TaNb4Cd5 (Amm2) was studied in isotropic Eliashberg theory in r2SCAN, where its isotropic Migdal–Eliashberg critical temperature equals 5.2 K.
Within r2SCAN+rVV10, Ge4Se3S (R3m) is found to have an E_f of -0.19 eV/atom.
Within revTPSS, Sc₂Fe₃Al (No. 166) is found to have a max. atomic moment of 1.61 μ_B, a saturation magnetisation μ_0M_s of 0.50 T, an unsigned degree of spin polarisation at E_F of 15 % and an E(lowest non-FM order) − E(FM) of 7 meV per magnetic atom.
Within r2SCAN+rVV10, PbAs2O6 (P-31m) is found to have a total magnetic moment per atom of 0.00 μ_B/atom.
Within r2SCAN with independent particles and HSE06's gap, at 589 nm, Ca₂Hf₅O₁₂ (No. 1) is found to have a refractive-index anisotropy Δn at 589 nm (when below the direct energy gap) of 0.045 and a refractive index n at 589 nm (below the direct band gap) of 2.01.
NaMgN (No. 160) was studied in r2SCAN+rVV10, where its density ρ equals 2.25 g/cm³, its energy above the lowest-energy combination of other phases equals 209 meV/atom and its cohesive energy (E_coh) equals 2.94 eV/atom.
Within Boltzmann equation in PET-MAD, on a structure that the potential relaxed and DFT didn't, Pt₂TiO₆ (No. 58) (temperature: 300) is found to have an off-diagonal fraction κ_OD/κ_L at 300 K (phonon Boltzmann transport, MLFF) of 2.64 %, a MLIP-BTE ratio of four-phonon to total scattering for heat-conducting modes at T = 300 K of 6.7 %, a cutoff MFP giving half of the total lattice thermal conductivity at 300 K by the BTE with a machine-learned force field of 66.2 nm, an a-axis lattice thermal conductivity at 300 K (BTE, machine-learned potential) of 13.19 W m-1 K-1, a κ_lat along the b axis at 300 K from the phonon Boltzmann equation with a machine-learned potential of 16.50 W m-1 K-1 and a κ_L,c(300 K) from MLIP + phonon BTE of 35.87 W m-1 K-1.
TlYHgTe3 (Cmcm) was studied in r2SCAN meta-GGA, where its density ρ equals 7.24 g/cm³, its energy above the lowest-energy combination of other phases equals 31 meV/atom and its cohesive energy (E_coh) equals 3.12 eV/atom.